DFT results

According to vdW-DF-C09, the (001) surface plane of tetragonal NaLuO<sub>2</sub> [I4<sub>1</sub>/amd] (10.1 Å film) (remark: doubtful: it includes the strain energy of another functional's geometry) has a surface formation energy of 1.12 J/m2. At the DFT-LDA level, the (11-20) surface plane of hexagonal HfMoN<sub>2</sub> [P-6m2] (8.9 Å film) (remark: doubtful: it includes the strain energy of another functional's geometry) shows a surface formation energy of 2.73 J/m2. At the r2SCAN+rVV10 level, the (100) surface plane of monoclinic CrMnB<sub>8</sub> [C2/m] (5.4 Å film) (remark: doubtful: it includes the strain energy of another functional's geometry) shows a surface formation energy of 4.07 J/m2. According to r2SCAN meta-GGA, the (100) surface of rutile TiO2 [P42/mnm] (9.2 Å film) (remark: doubtful: it includes the strain energy of another functional's geometry) has a surface formation energy of 0.96 J/m2. Measurements on TiO2 (rutile, P42/mnm) find a mean surface energy of 2.2 J/m² (anhydrous surface). According to GGA-PBE, the (001) surface plane of cubic hafnium monophosphide [Fm-3m] (10.5 Å film) has a surface formation energy of 0.78 J/m2. At the DFT-LDA level, the (11-20) surface plane of rhombohedral potassium yttrium tetrafluoride [R-3m] (5.9 Å film) shows a surface formation energy of 0.66 J/m2. According to GGA-PBEsol, the (100) surface plane of cristobalite silicon dioxide [P4<sub>1</sub>2<sub>1</sub>2] (7.6 Å film) has a surface formation energy of 0.49 J/m2. As measured, SiO2 (phase not stated) has a mean surface energy of 0.307 J/m² (silica). At the GGA-PBE level, the (11-20) surface plane of rhombohedral Ga<sub>4</sub>P<sub>2</sub>AsSb [R3m] (4.1 Å film) shows a surface formation energy of 0.40 J/m2. According to GGA-PBEsol, Nb₂WCN₂(010) surface [Amm2] (8.8 Å thick layer) has a surface formation energy of 3.16 J/m2. According to GGA-PBEsol, the (11-20) surface plane of trigonal TiMoC [P3m1] (4.5 Å film) has a surface formation energy of 3.26 J/m2. According to GGA-PBE, the (100) surface plane of orthorhombic La<sub>4</sub>N<sub>2</sub>S<sub>3</sub> [Pnnm] (10.2 Å film) (remark: doubtful: the cells may differ in a second way, such as a distortion that only some of them made, so their differences needn't come from the stated change) has a surface formation energy of 0.86 J/m2. According to RPBE, the (010) surface plane of orthorhombic Nb<sub>2</sub>AsP [Imm2] (8.5 Å film) (remark: doubtful: it includes the strain energy of another functional's geometry) has a surface formation energy of 2.25 J/m2. At the GGA-PBEsol level, the (0001) surface plane of A-gadolinium(III) oxide (5.8 Å film) shows a surface formation energy of 0.87 J/m2. At the GGA-PBEsol level, the (11-20) surface plane of trigonal ScInAlN<sub>3</sub> [P3m1] (4.7 Å film) shows a surface formation energy of 2.48 J/m2. According to PET-OMat-S (machine-learned potential), the (010) surface plane of orthorhombic CGeSi<sub>4</sub> [Imm2] (3.6 Å film) has a surface formation energy of 0.92 J/m2. According to PET-OMat-S (machine-learned potential), the (110) surface of RuFe2Ni3 [P4/mmm] (3.5 Å film) has a surface formation energy of 2.40 J/m2. At the GGA-PBEsol level, the (10-10) surface plane of trigonal W<sub>2</sub>Mo [P-3m1] (3.9 Å film) shows a surface formation energy of 3.65 J/m2. According to MACE-MPA-0 (machine-learned potential), the (010) surface plane of orthorhombic CoNiGeSi [Pmn2<sub>1</sub>] (5.3 Å film) has a surface formation energy of 1.63 J/m2. According to DFT-LDA, the (11-20) surface plane of AlB2-type zirconium boride (7.9 Å film) (remark: doubtful: it includes the strain energy of another functional's geometry) has a surface formation energy of 3.94 J/m2. At the PBE+D3(BJ) level, the (110) surface plane of cubic lithium zinc nitride [F-43m] (5.2 Å film) (remark: doubtful: it includes the strain energy of another functional's geometry) shows a surface formation energy of 1.62 J/m2. According to GGA-PBE, the (100) surface plane of monoclinic Co<sub>2</sub>GeSi [P2<sub>1</sub>] (4.5 Å film) (remark: doubtful: it includes the strain energy of another functional's geometry) has a surface formation energy of 1.39 J/m2. At the GGA-PBEsol level, the (11-20) surface of FeRh2Ni [P-6m2] (6.5 Å film) (remark: doubtful) shows a surface formation energy of 2.91 J/m2. According to GGA-PBE, the (010) surface plane of orthorhombic RhIrO<sub>4</sub> [Cmmm] (9.5 Å film) (remark: doubtful: it includes the strain energy of another functional's geometry) has a surface formation energy of 1.12 J/m2. According to SevenNet-l3i5 (machine-learned potential), the (010) surface of MoPt2-type VPt2 [Immm] (9.4 Å film) has a surface formation energy of 2.02 J/m2. At the GGA-PBEsol level, the (111) surface of vacancy-ordered double perovskite Cs2WCl6 [Fm-3m] (6.1 Å film) (remark: doubtful: it includes the strain energy of another functional's geometry) shows a surface formation energy of 0.08 J/m2. According to GGA-PBE, the (111) surface plane of fluorite-type AuGa<sub>2</sub> (14.1 Å film) (remark: doubtful: it includes the strain energy of another functional's geometry) has a surface formation energy of 0.69 J/m2. According to GGA-PBEsol, the (111) surface plane of L12 Fe<sub>3</sub>Pd (8.6 Å film) (remark: doubtful: it includes the strain energy of another functional's geometry) has a surface formation energy of 2.14 J/m2. At the vdW-DF-cx level, the (100) surface plane of monoclinic aluminium niobate (5.8 Å film) (remark: doubtful: it includes the strain energy of another functional's geometry) shows a surface formation energy of 0.91 J/m2. At the MEAM (force field) level, the (001) surface of Fe3Ni2 [Immm] (6.7 Å film) shows a surface formation energy of 2.20 J/m2. According to DFT-LDA, the (010) surface plane of orthorhombic ScZrGa<sub>2</sub>Ge<sub>2</sub> [Amm2] (5.8 Å film) (remark: doubtful: it includes the strain energy of another functional's geometry) has a surface formation energy of 1.52 J/m2. According to PET-OMAD-S (machine-learned potential), the (100) surface plane of orthorhombic dinickel silicide (4.9 Å film) has a surface formation energy of 2.06 J/m2. At the DFT-LDA level, the (001) surface of KSbS2 [C2/c] (14.6 Å film) (remark: doubtful: it includes the strain energy of another functional's geometry) shows a surface formation energy of 0.25 J/m2.